Simulation summary

[HSE06+D3] 2H-gallium(II) sulfide, under +2.25% shear between [1-100] and [11-20]: mean nearest-neighbour distance = 2.320 Å, smallest first-neighbour distance of sulfur = 2.320 Å, largest S–ligand distance in the first coordination shell = 2.335 Å